Calculated properties

## B2 ErZn (Pm-3m)
r²SCAN results
R at λ = 450 nm: 48 %
R at λ = 550 nm: 52 %
R at λ = 633 nm: 50 %
R at λ = 650 nm: 50 %